{"compound": "monoclinic hafnium oxide", "space_group": "P2₁/c", "system": "interstitial hydrogen atom neighboring a titanium atom occupying a hafnium lattice site, net spin 0 μB at charge -1 and 1 μB at charge -2, in a metastable form at charge -1", "method": "r2SCAN", "remark": "one charge is never the lowest (negative U); the pair isn't bound at some charges", "generalized coordinate change ΔQ, charge states -1/-2 [amu^½ Å]": 1.60, "ΔR_max between charge states -1 and -2 [Å]": 0.13}
{"compound": "wurtzite gallium nitride", "system": "interstitial fluorine atom neighboring a scandium atom occupying a gallium lattice site, net spin 1 μB at charge 0 and 0 μB at charge -1", "method": "HSE06", "remark": "one charge is never the lowest (negative U)", "generalized coordinate change ΔQ, charge states 0/-1 [amu^½ Å]": 5.39, "ΔR_max between charge states 0 and -1 [Å]": 0.60}
{"compound": "alpha-Al2O3", "space_group": "R-3c", "system": "vacancy of O next to a vacancy of O, net spin 1 μB at charge +3 and 0 μB at charge +2", "method": "HISS", "remark": "one charge is never the lowest (negative U); the pair isn't bound at some charges", "generalized coordinate change ΔQ, charge states +3/+2 [amu^½ Å]": 1.88, "ΔR_max between charge states +3 and +2 [Å]": 0.19}
{"compound": "periclase (magnesium oxide)", "system": "nitrogen atom occupying an oxygen lattice site, net spin 0 μB at charge +3 and 1 μB at charge +2", "method": "r2SCAN", "remark": "it has rearranged away from the named sites; the spin is unsure; one charge is never the lowest (negative U); one charge would lose its carrier to a band", "generalized coordinate change ΔQ, charge states +3/+2 [amu^½ Å]": 4.95, "ΔR_max between charge states +3 and +2 [Å]": 0.84}
{"compound": "carbon", "space_group": "Fd-3m", "system": "monovacancy neighboring substitutional sulfur, net spin 1 μB at charge -1 and 0 μB at charge -2", "method": "HISS", "generalized coordinate change ΔQ, charge states -1/-2 [amu^½ Å]": 0.72, "ΔR_max between charge states -1 and -2 [Å]": 0.09}
{"compound": "diamond cubic silicon", "space_group": "Fd-3m", "system": "substitutional antimony neighboring substitutional bismuth, net spin 0 μB at charge +2 and 1 μB at charge +1", "method": "HSE06", "remark": "the pair isn't bound at some charges", "generalized coordinate change ΔQ, charge states +2/+1 [amu^½ Å]": 1.12, "ΔR_max between charge states +2 and +1 [Å]": 0.08}
{"compound": "zinc-blende gallium phosphide", "system": "silver atom occupying a gallium lattice site, net spin 3 μB at charge +1 and 2 μB at charge 0", "method": "r2SCAN", "remark": "the spin is unsure; one charge would lose its carrier to a band", "generalized coordinate change ΔQ, charge states +1/0 [amu^½ Å]": 1.78, "ΔR_max between charge states +1 and 0 [Å]": 0.07}
{"compound": "alpha-quartz germanium dioxide", "space_group": "P3₁21", "system": "boron atom occupying a germanium lattice site, net spin 2 μB at charge +1 and 1 μB at charge 0, in a metastable form at charge 0", "method": "HISS", "remark": "the same atoms are lower as another defect", "generalized coordinate change ΔQ, charge states +1/0 [amu^½ Å]": 4.72, "ΔR_max between charge states +1 and 0 [Å]": 0.51}